We ran GGA-PBE on AlIn₅As₆ (space group Immm, no. 71) and found that its density is 5.923 g/cm³, its mean distance to the nearest neighbour is 2.869 Å, its lattice constant a is 4.077 Å, its lattice constant b is 8.190 Å, its lattice constant c is 17.64 Å and its mean distance from the As site to its first shell of neighbours is 3.228 Å.